Computed values

monoclinic Gd1 S2 in No. 14 was studied in DFT (r2SCAN), where its net spin moment equals 0.00 μB/atom. Within hybrid DFT (HSE06), tetragonal F5 K1 Zr1 in No. 123 is found to have a net spin moment of 0.00 μB/atom. cubic perovskite LiBaH₃ was studied in DFT (r2SCAN), where its net spin moment equals 0.00 μB/atom. Within DFT (r2SCAN), tetragonal Al8 Fe4 Y1 in No. 139 is found to have a net spin moment of 0.54 μB/atom.